## TiNi3 [I4/mmm]
optB88-vdW results
N(E) within ~0.2 eV of E_F: 0.748 states/eV per atom
average v_F: 2.303 10⁵ m/s

## CdGePAs [I212121, #24]
r2SCAN+D3(BJ) results
calculated E_g^dir: 0.650 eV